## a single Mn adatom on Ru(0001) under 3% of biaxial tension
GGA-PBEsol results
remark: the same calculation in r2SCAN+rVV10 missed its lab check on metal adatoms
adsorption energy referenced to the isolated gas-phase atom (negative if bound): -4.094 eV